crystal	case	method	remark	smallest-magnitude principal value of the ⁶⁹Ga hyperfine tensor [MHz]	⁶⁹Ga A-tensor eigenvalue of intermediate magnitude [MHz]	principal value of A(⁶⁹Ga) with the greatest magnitude [MHz]
gallium nitride	Rh_Ga, charge +1, spin 1/2, about C1 symmetry, nucleus: Ga with 4 N at 1.93 to 1.97 Å, 3.19 Å from the atom with the most spin	HSE06	the isotropic part lacks core polarization	-21.6	-23.3	-25.3